Calculated properties

Neutral antisite platinum on the silicon sublattice (next to 2 Mo, 4 Pt and 2 Si) in MoPt₂Si₃ (Pmc2₁) (24-atom cell, from the pure elements) was studied in WC (remark: doubtful: it includes the strain energy of another functional's geometry), where its formation energy equals 2.21 eV. Within BLYP, a (100) film of NiS₂ (about 9 Å thick) is found to have a work function Φ of 4.91 eV. The (110) surface plane of Co₃Cu (P4/mmm) (8.7 Å film) was studied in MS-B86bl, where its electronic density of states near the Fermi level (within about 0.2 eV) equals 0.783 states/eV per atom, its spin polarization near the Fermi level equals -57.48 % and its largest local spin magnetic moment μ_spin equals 1.937 Bohr magnetons. Within HSEsol, Mo5RuAl2 (P-4m2) is found to have an electronic density of states near the Fermi level (within about 0.4 eV) of 0.426 states/eV per atom.